DFT results

ZrNbCN in R3m, +2% biaxial strain in the (0001) plane, other dimensions held by PET-OMat-S (machine-learned potential) -> strain energy Es 17.46 meV per atom, half-trace of the in-plane stress tensor (compression negative) 11.21 GPa
InGa3N4 in Pm, +2% uniaxial strain along [010], other dimensions held by GFN1-xTB (tight binding) -> strain energy Es 2.721 meV per atom, uniaxial tensile stress (negative in compression) 3.043 GPa
Cu2ZnSnSe4 in I-42m, +2.4% biaxial strain in the (001) plane, other dimensions held by PET-OMat-S+D3(BJ) (machine-learned potential) -> strain energy Es 10.61 meV per atom, half-trace of the in-plane stress tensor (compression negative) 2.938 GPa
chalcopyrite AgGaSe2 in I-42d, +3% biaxial strain in the (001) plane by PBEsol -> strain energy Es 6.992 meV per atom, half-trace of the in-plane stress tensor (compression negative) 1.526 GPa
PbSiC2 in P3m1, -1% biaxial strain in the (0001) plane by LDA -> strain energy Es 3.503 meV per atom, half-trace of the in-plane stress tensor (compression negative) -4.302 GPa
NaZnP in P4/nmm, +3% uniaxial strain along [001], other dimensions held by PBE+D3 -> strain energy Es 3.400 meV per atom, uniaxial tensile stress (negative in compression) 2.255 GPa
cubic BaZrO3 in Pm-3m, +0.8% biaxial strain in the (110) plane by PET-OMAD-S (machine-learned potential) -> strain energy Es 1.740 meV per atom, half-trace of the in-plane stress tensor (compression negative) 2.341 GPa
InGaMgO4 in R3m, +3.6% shear strain between [1-100] and [0001] by LDA -> strain energy Es 3.205 meV per atom, shear stress component 2.515 GPa